* zinc-blende SiGe (space group F-43m), Rh on Si's site, an ordered alloy, net spin 1 μB at charge 0 and 0 μB at charge -1: HISS (remark: the same atoms are lower as another defect; such values missed their lab check) spectral width of the emission at T = 0 K (e⁻ capture, initial q = 0) 0.11 eV, PL band width W(0 K) for hole capture by the -1 state 0.12 eV
* amorphous phase of In-Ga-Zn-O with 10:1:1 cation stoichiometry, O atom (bonded to 4 In; 2.65 Å from the defect) at interstitial H (charge -1; as a hydroxyl; nearest metals Ga at 2.4 Å, In at 2.4 Å, Zn at 2.6 Å, In at 2.8 Å and In at 3.1 Å): r²SCAN (remark: not checked against measurements; a learned potential made the glass; metals trap two of the electrons, and in HSE06 such forms are almost never as stable as charge +1; includes a lasting rearrangement of the glass; without the cell's charged background, about 0.2 eV higher per unit of positive charge; with the core hole its sign may differ) initial-state chemical shift of the O 1s binding energy from its mean in the defect-free film 0.11 eV, initial-state contribution to the O 1s binding energy shift, referenced to the same atom with no defect present -0.34 eV
* amorphous phase of In-Ga-Zn-O with 5:1:3 cation stoichiometry, O atom (neighbours Zn at 1.91 Å (which has 4 O), In at 2.06 Å (3 O), In at 2.16 Å (6 O), Zn at 2.21 Å (5 O); 3.43 Å from the defect) at an O vacancy holding one H (charge 0; as H on metal; the missing O was bonded to 2 In, 1 Ga and 1 Zn; nearest metals Ga at 2.0 Å, In at 2.1 Å, In at 2.2 Å, Zn at 2.4 Å and In at 3.4 Å): r²SCAN (remark: a learned potential made the glass; this form is never the stable one in HSE06) atomic s spin population ρ_s in the PAW sphere 0.003 electrons, p-electron spin moment of the atom within its PAW sphere 0.049 electrons
* bare W(110), bis(ethylcyclopentadienyl)ruthenium adsorbed on a full inhibitor layer of acetic acid (bound by AcOH → C2H3O2* + ½ H2; 7.4 per nm²), 1.48 nm² cell: transition-state theory on optB88-vdW//r2SCAN+rVV10 (remark: not checked against measurements; with estimated vibrations) log10 k_des (k_des in s⁻¹) for desorption of the intact molecule at 150 °C 10.8, log10 k_des (k_des in s⁻¹) for desorption of the intact molecule at 250 °C 12.3
* bare InP(110), reaction Ga (adatom) + In (top layer) → Ga (top layer) + In (adatom) (incorporation of an adatom), A_cell = 1.47 nm²: RPBE//r2SCAN+rVV10 (remark: not checked against measurements) incorporation energy (negative if favourable) -0.62 eV
* a-SiO2 with free OH at 1.4 per nm², reaction Si* + TiF4(g) → [1 Ti in Si's place]* + SiF4(g) at a top Si atom (originally bonded to 4 O), 1.45 nm² slab cell: HSE06-D3(BJ)//r2SCAN+rVV10 (remark: not checked against measurements; one patch of a glass that a learned potential made; the site is in a strained three-membered ring; the surface is metastable, as it has a lower form) reaction energy of the conversion -0.46 eV
* InP (space group F-43m), intrinsic stacking fault on (111), with 2×10²⁰ free holes per cm³: r²SCAN expansion normal to the fault plane 0.026 Å
* gas-phase reaction Zn(NMe2)2 → ZnH(NMe2) + MeN=CH2: CCSD(T)//PBE0-D3(BJ) (remark: not checked against measurements) enthalpy of activation at 298 K (one step) 173.6 kJ mol⁻¹